Formula & System & Functional & Remark & Result \\
\hline
Ge & sulfur-oxygen pair (S$_\text{Ge}$–O$_\text{i}$), at the measured lattice, charge +1, Cs symmetry, local vibrational mode: the 2nd highest of 3 & DFT (r2SCAN) & the cell may be too small & ν$_{harm}$ 454 cm⁻¹; harmonic vibrational frequency (64-site supercell, single k-point) 443 cm⁻¹; harmonic vibrational frequency with ¹⁸O substituted for ¹⁶O at the defect O atom 439 cm⁻¹ \\
α-cristobalite SiO$_{2}$(101) surface with 4.9 single silanol groups per nm² & band of the torsion of OH bonded to Si (one mode per cell) at the reacting site before the step O-MoCl4* + N2H4 → O-MoCl3(NHNH2)* + HCl (earlier: MoCl5 binds at O-H and loses Cl as HCl), A$_{cell}$ = 1.6 nm² & rev-vdW-DF2 & such values missed their lab check in r2SCAN+rVV10 & ν̃_harm 486 cm⁻¹ \\